Formula; Space group; Method; Result
Nb2Hf; I4/mmm, #139; r²SCAN; "interband ε2 at 3 eV 15; interband ε2 at 5 eV 15"
Sc6ZnS5; C2/m, #12; r²SCAN; "interband ε2 at 0.5 eV 33; interband ε2 at 0.75 eV 28; interband ε2 at 1 eV 27; interband ε2 at 1.25 eV 25; interband ε2 at 1.5 eV 20; interband ε2 at 2 eV 11"
Zn2Cu2Sr; I4/mmm, #139; r²SCAN; "interband ε2 at 3 eV 5.7; interband ε2 at 5 eV 2.8"
Sn4SbP2; R-3m, #166; r2SCAN+rVV10; "interband ε2 at 0.5 eV 55; interband ε2 at 0.75 eV 39; interband ε2 at 1 eV 66; interband ε2 at 1.25 eV 85; interband ε2 at 1.5 eV 88; interband ε2 at 2 eV 38"
PtRh2Nb; P4/mmm, #123; r²SCAN; "interband ε2 at 3 eV 40; interband ε2 at 5 eV 8.0"
Ga6Y2Ca; P6/mmm, #191; r²SCAN; "interband ε2 at 0.5 eV 38; interband ε2 at 0.75 eV 20; interband ε2 at 1 eV 17; interband ε2 at 1.25 eV 14; interband ε2 at 1.5 eV 13; interband ε2 at 2 eV 17"
In2Ba3; C2/c, #15; r²SCAN; "interband ε2 at 0.5 eV 30; interband ε2 at 0.75 eV 30; interband ε2 at 1 eV 33; interband ε2 at 1.25 eV 25; interband ε2 at 1.5 eV 15; interband ε2 at 2 eV 11"
Al6IrGe2; P-62m, #189; r²SCAN; "interband ε2 at 3 eV 30; interband ε2 at 5 eV 7.4"
Np2Ir3Zn; R-3m; r²SCAN; "interband ε2 at 3 eV 21; interband ε2 at 5 eV 9.3"
AgPd3Te6; R3; r2SCAN+rVV10; "interband ε2 at 3 eV 7.2; interband ε2 at 5 eV 4.9"
RhTiAs; Pnma, #62; r²SCAN; "interband ε2 at 3 eV 15; interband ε2 at 5 eV 7.8"
Zr3In7; C2/m; r²SCAN; "interband ε2 at 0.5 eV 41; interband ε2 at 0.75 eV 42; interband ε2 at 1 eV 35; interband ε2 at 1.25 eV 30; interband ε2 at 1.5 eV 28; interband ε2 at 2 eV 25"